First-principles data

Q: What does r2SCAN, Reuss's bound at 300 K give for rhodium iridium boride (RhIrB$_{2}$) [P$\bar{6}$m2]?
A: The Reuss bulk modulus at 300 K by r2SCAN is 290.9 GPa.